Calculated properties

PET-OMat-S (machine-learned potential) gives Pd4Al3Ga3 (P2/c) (periodic 2/2 multilayer) a K0 of 111 GPa.
DFT-r2SCAN predicts that Bi2TaNbO8 (P2) (periodic 1/1 multilayer) has a hole effective mass (harmonic mean over directions) of 0.865 m0.